First-principles data

crystal  space group  case  method  remark  result
F–Sb pair (neutral atoms, isolated)  -  lowest-energy state found, zero impact parameter, as a function of c.m. collision energy  scalar-relativistic MP2  not checked against measurements  r_min(E = 1 eV) 1.482 Å; r_min(E = 3 eV) 1.433 Å; r_min(E = 10 eV) 1.321 Å; r_min(E = 30 eV) 1.163 Å; r_min(E = 100 eV) 0.942 Å; r_min(E = 300 eV) 0.705 Å
gas-phase reaction PdCl2(PMe3)2 → PdCl(PMe3)2 + Cl  -  -  a collision-limit estimate on ωB97M(2)//PBE0-D3(BJ)  not checked against measurements  common logarithm of an upper bound on the high-pressure-limit rate constant in s⁻¹ at 200 °C -22.8; common logarithm of an upper bound on the high-pressure-limit rate constant in s⁻¹ at 300 °C -15.8; common logarithm of an upper bound on the high-pressure-limit rate constant in s⁻¹ at 400 °C -10.8
clean Co(0001)  -  Si atom (in C6H15NSi; bonded to H and N, and to 3 Co of the surface) of reacted SiH3(NiPr2) (split into C6H15NSi (on Co) and 2 × H (on Co)), 1.19 nm⁻² coverage  PBEsol ΔSCF on r2SCAN+rVV10 geometries  its lab check passed, but had no case like this; other products may be lower  Si 2p3/2 binding energy (referenced to the Fermi level, calibrated to one measured line) 99.81 eV
W (tungsten)  Im-3m, #229  Fe at a substitutional site  r2SCAN meta-GGA  the same calculation in PBEsol missed its lab check  one third of the trace of the isotropic elastic dipole tensor, Tr(P)/3 (positive if the defect expands the lattice) -6.0 eV
monoclinic hafnia  -  defect pair of a missing O atom and a C-on-O substitution, net charge +4, O site (CN = 4) + O site (CN = 3), symmetry C1  PBEsol at r2SCAN's lattice  -  ⟨d(C–O)⟩ over 2 O neighbors of the defect C 1.490 Å
Mo  Im-3m  free-standing 0.86 nm diameter [111] nanowire, 10 atoms per repeat, 300 K, current along the wire  RPBE on rescaled r2SCAN geometries  not checked against measurements; functionals differ widely on its moments; the k-mesh may miscount a channel  G_ball 10.6 G₀; ballistic conductance per unit cross-sectional area 1.41 ×10¹⁵ S/m²; ballistic conductance per unit area relative to bulk 1.15; σ/σ_bulk in the constant relaxation time approximation with τ = τ_bulk 0.683
(Zn, W) co-doped TiO2 in the α-PbO2 structure (1 Zn and 1 W on Ti sites per 8 f.u.)  -  most stable arrangement identified, C2 cell fully relaxed at 0 GPa  r2SCAN+rVV10  not checked against measurements; the α-PbO2-type cell's phonons weren't tested  smallest lattice constant 4.557 Å; second-longest unit-cell edge 4.913 Å; largest of the lattice constants a, b and c 5.556 Å; V/f.u. 31.10 Å3; greatest distance of any atom from its ideal site 0.15 Å
gaseous W(OH)  -  name: hydroxotungsten  r2SCAN-D4//ωB97X-D3(BJ)  a ground state's spin is unsure  Eel(S = 5/2) − Eel(S = 3/2) -0.45 eV